Simulation summary

With LAK on r2SCAN geometries, we obtain for an O atom (bonded to 3 Ga at 1.87 to 1.91 Å) in amorphous Ga-Zn oxide (Ga:Zn = 5:1) (defect-free, quenched sample 7) (remark: such values missed their lab check; a learned potential made the glass) a ¹⁷O C_Q of 5.59 MHz.
With harmonic transition-state theory on RPBE//rev-vdW-DF2, we obtain for the reaction H2* → 2 H* on Al-terminated γ-TiAl(110) precovered with 10.2 CH3 per nm² (in-plane cell area 1.37 nm²) (remark: the surface itself rearranges; the layer rearranges into a lower form than its reference; the layer has a lower arrangement that the search missed; counts from the reactant's rearranged layer; may include a further rebuilding of the surface) a log10 k_fwd (s⁻¹) at 200 °C of -4.9, a log10 k_fwd (s⁻¹) at 300 °C of -2.3, a log10 k_fwd (s⁻¹) at 400 °C of -0.5 and a log10 kb (s⁻¹ per site, unit coverages) at 300 °C of -9.1.
Calculations on the band of the antisymmetric Ru-C stretch of CH2 bonded to three Ru (mixed with the twist of CH2 bonded to three Ru; the higher in wavenumber of 2 such; one mode per cell) at the reacting site after the step Me* → CH2* + H* (earlier: Me is adsorbed alone) on adsorbate-free Ru(0001) (in-plane cell area of 1.0 nm²) with r2SCAN+rVV10 (remark: such values missed their lab check in r2SCAN+rVV10; the product may have lower forms) yield an ω_harm of 386 cm-1.
With r2SCAN+rVV10, we obtain for a C atom (in CH5GaN; bonded to 3 H and Ga) of the adsorbed product of the step O-GaMe2* + NH3 → O-GaMe(NH2)* + CH4 (earlier: GaMe3 binds at O-H and loses Me as CH4) on (101) face of alpha-cristobalite SiO2 carrying 4.9 hydroxyls per square nanometre as single silanols (θ = 0.61 nm⁻²) (remark: the product may have lower forms) a d_C-H of 1.09 Å, a d_C-Ga of 1.93 Å and a Δz above the uppermost heavy atom of the adsorbate-free surface of 2.2 Å.